Computed values

regular As–As bond with a single additional H atom, near the Al2O3/As-terminated GaAs(001) interface, top interface Al2O3/GaAs(001) with As termination, no. 1, 1.0 Å on the GaAs side; HISS (remark: one site in one model; a metastable level in HSE06; the same calculation in HSE06 missed its lab check); trap energy ET − EV for the 0/-1 transition, with respect to the GaAs valence band 0.36 eV
near-interfacial O vacancy in the HfO2/GaAs(001) heterostructure (Ga-terminated substrate), 2.3 Å into the amorphous HfO2 from interface 2, the lower cation-terminated (001) face of GaAs against HfO2, at a site bonded to 3 Hf; HSE06 (remark: one site in one model; one charge is only metastable; the defect moves or rebonds away from this site; not converged with the cell's size; a lower structure may be missing; this method missed its lab check); trap energy ET − EV for the +2/0 transition, with respect to the GaAs valence band 2.39 eV; E_CBM(GaAs) − ε(+2/0) -1.14 eV; (+2/0) charge transition level above the VBM of amorphous HfO2 4.57 eV; EC − Et (+2/0, a-HfO2) 0.98 eV